Calculated properties

| crystal | space group | system | method | remark | result |
|---|---|---|---|---|---|
| Zn6P3BrCl2 | P31m | - | PBE+D3(BJ) | - | frequency of the highest optical mode at Γ in the computed cell 405.5 cm-1 |
| Sb4SeS3Te2 | Pm | - | DFT-HSE06 | doubtful: it includes the strain energy of another functional's geometry | mixing energy relative to Sb2Se2Te and Sb2S2Te in the R-3m structure -4.449 meV per atom |
| Li4PCl(11-20) slab | R-3m | 6.3 Å thick film | DFT-PBEsol | - | calculated band gap Eg 1.2 eV |
| θ-Al2Cu(101) slab | I4/mcm | 3.8 Å thick film | DFT-PBEsol | - | E_vac − EF 4.5 eV |